Simulation summary

Calculations on Sr7W4O19 (C2/m) with DFT (r2SCAN) yield a distance to the next valence band of 0.00 eV.
Calculations on TlS3Cl (P-1) with r2SCAN+rVV10 yield a distance to the next valence band of 0.10 eV.
Calculations on rhombohedral RbNa2AlH6 (rubidium sodium aluminum hydride) (R3, no. 146) with DFT (r2SCAN) yield a distance to the next valence band of 0.00 eV.
With r2SCAN+rVV10, we obtain for orthorhombic Cs3AcO3 (cesium actinium oxide) (Imma, no. 74) a distance to the next valence band of 0.08 eV.
With r2SCAN+rVV10, we obtain for monoclinic Na3CuSnSe4 (sodium copper tin selenide) (P2_1/c, no. 14) a distance to the next valence band of 0.00 eV.
Calculations on monoclinic lithium cesium chromate (P2_1/c, no. 14) with DFT (r2SCAN) yield a distance to the next valence band of 0.00 eV.
Calculations on orthorhombic BaAg4Se3 (barium silver selenide) (Cmcm, no. 63) with DFT (r2SCAN) yield a distance to the next valence band of 0.18 eV.
With DFT (r2SCAN), we obtain for BaZnSiO4 (P63) a distance to the next valence band of 0.00 eV.
Calculations on PbTh(PO4)2 (P-1) with DFT (r2SCAN) yield a distance to the next valence band of 0.05 eV.
With r2SCAN+rVV10, we obtain for C16H24MgN2O8 (P-1) a distance to the next valence band of 0.00 eV.
Calculations on orthorhombic Na5TlO4 (sodium thallium oxide) (Pbca, no. 61) with DFT (r2SCAN) yield a distance to the next valence band of 0.00 eV.
With DFT (r2SCAN), we obtain for monoclinic Li3Ca2TaSe6 (lithium calcium tantalum selenide) (C2/m, no. 12) a distance to the next valence band of 0.02 eV.
With r2SCAN+rVV10, we obtain for monoclinic tetrafluorobenzoquinone (P2_1/c, no. 14) a distance to the next valence band of 0.00 eV.
With r2SCAN+rVV10, we obtain for triclinic C6H18AsCl2NSi2 (P-1, no. 2) a distance to the next valence band of 0.02 eV.
With r2SCAN+rVV10, we obtain for C15H17N3O (P-1) a distance to the next valence band of 0.03 eV.
Calculations on monoclinic Rb2CeCl4F2 (C2/m, no. 12) with r2SCAN+rVV10 yield a distance to the next valence band of 0.07 eV.
With DFT (r2SCAN), we obtain for lambda-lanthanum orthoborate a distance to the next valence band of 0.00 eV.
With r2SCAN+rVV10, we obtain for monoclinic C14H14O4 (P2_1, no. 4) a distance to the next valence band of 0.02 eV.
With r2SCAN+rVV10, we obtain for monoclinic Na2Li3TlBr6 (sodium lithium thallium bromide) (C2/m, no. 12) a distance to the next valence band of 1.08 eV.
With DFT (r2SCAN), we obtain for rhombohedral Ca2LuSbO6 (R-3, no. 148) a distance to the next valence band of 0.11 eV.
With r2SCAN+rVV10, we obtain for orthorhombic K2SnP2 (potassium tin phosphide) (Ibam, no. 72) a distance to the next valence band of 0.29 eV.
With r2SCAN+rVV10, we obtain for trigonal Rb3Li2PbCl9 (rubidium lithium lead chloride) (P-3m1, no. 164) a distance to the next valence band of 0.03 eV.
Calculations on Sr3(SH)4S (P-3m1) with r2SCAN+rVV10 yield a distance to the next valence band of 0.00 eV.
Calculations on orthorhombic HfSnSe3 (hafnium tin selenide) (Pnma, no. 62) with r2SCAN+rVV10 yield a distance to the next valence band of 0.04 eV.
With DFT (r2SCAN), we obtain for cubic BaSrBiSbO6 (F-43m, no. 216) a distance to the next valence band of 1.38 eV.
Calculations on orthorhombic gallium sesquiselenide with r2SCAN+rVV10 yield a distance to the next valence band of 1.05 eV.
Calculations on FrNa2TaSe4 (I-42m) with r2SCAN+rVV10 yield a distance to the next valence band of 0.00 eV.
With DFT (r2SCAN), we obtain for monoclinic LiGeTaO5 (P2_1/c, no. 14) a distance to the next valence band of 0.00 eV.
With r2SCAN+rVV10, we obtain for Pb2HgI4 (R-3m) a distance to the next valence band of 0.51 eV.
Calculations on monoclinic Rb2Li2PdO4 (rubidium lithium palladium oxide) (C2/m, no. 12) with DFT (r2SCAN) yield a distance to the next valence band of 0.02 eV.
Calculations on orthorhombic NaCdP (sodium cadmium phosphide) (Pnma, no. 62) with DFT (r2SCAN) yield a distance to the next valence band of 0.00 eV.
Calculations on Li2In(HPO4)(PO4) (P21) with DFT (r2SCAN) yield a distance to the next valence band of 0.00 eV.